| Compound | Symmetry | Functional | Remark | Result |
|---|---|---|---|---|
| cubic ZrO2 (110)/cubic Cs2SnCl6 (110) junction, lattice match 2 | - | r2SCAN+rVV10 | - | work of interfacial separation 0.374 J m⁻²; shortest interatomic distance across the interface 2.69 Å; dipole-induced potential shift at the interface -0.372 eV |
| cubic Li2Te (110) with an orthorhombic SrSi6N8 (100) overlayer, lattice match 2 | - | r2SCAN+rVV10 with HSE06 band edges | - | band offset VBM(SrSi6N8) − VBM(Li2Te) -2.32 eV; band offset CBM(SrSi6N8) − CBM(Li2Te) -0.796 eV |
| InOBr/MoTe2 van der Waals heterostructure | - | r2SCAN+rVV10 with HSE06 band edges | this method failed a lab check: barrier for holes | band offset VBM(MoTe2) − VBM(InOBr) 2.84 eV |
| rhombohedral LaAlO3 (0001)/orthorhombic Si2N2O (110) junction | - | r2SCAN+rVV10 | - | work of interfacial separation 2.15 J m⁻²; shortest interatomic distance across the interface 1.67 Å; dipole-induced potential shift at the interface -2.73 eV |
| Cu2WS4 on HfSSe | - | HSE06 with r2SCAN's spin-orbit shift | - | computed band gap of HfSSe 1.41 eV; computed band gap of Cu2WS4 2.48 eV |
| tetragonal CuN3 | #141 | r2SCAN | - | electronic part of the relative permittivity at the r²SCAN level 6.74 |
| cubic Al (100)/rhombohedral CuGaO2 (01-12) junction | - | r2SCAN+rVV10 | this method failed a lab check: work of separation | work of interfacial separation 1.30 J m⁻² |
| hexagonal Re (10-10)/cubic SrS (100) junction, lattice match 2 | - | r2SCAN+rVV10 | this method failed a lab check: work of separation | work of interfacial separation 1.88 J m⁻² |
| In0.25Ga0.75As0.1875Sb0.8125/In0.25Ga0.75Sb on GaSb(001) | - | HSE06 + spin-orbit coupling | - | band offset CBM(In0.25Ga0.75Sb) − CBM(In0.25Ga0.75As0.1875Sb0.8125) 0.187 eV; band offset VBM(In0.25Ga0.75As0.1875Sb0.8125) − VBM(In0.25Ga0.75Sb) -0.123 eV; computed band gap of In0.25Ga0.75As0.1875Sb0.8125 0.335 eV; computed band gap of In0.25Ga0.75Sb 0.400 eV |
| cubic Ge (111) with a rhombohedral MgPSe3 (0001) overlayer | - | r2SCAN+rVV10 with HSE06 band edges | - | band offset VBM(MgPSe3) − VBM(Ge) -1.73 eV; band offset CBM(MgPSe3) − CBM(Ge) 0.603 eV |
| hexagonal MgMoN2 (10-10)/tetragonal CuInSe2 (103) junction | - | r2SCAN+rVV10 | - | work of interfacial separation 1.33 J m⁻²; shortest interatomic distance across the interface 2.56 Å; dipole-induced potential shift at the interface -1.25 eV |
| Mo0.5W0.5Se2/SnS van der Waals heterostructure | - | r2SCAN+rVV10 with HSE06 band edges | this method failed a lab check: barrier for holes | band offset VBM(SnS) − VBM(Mo0.5W0.5Se2) 0.323 eV |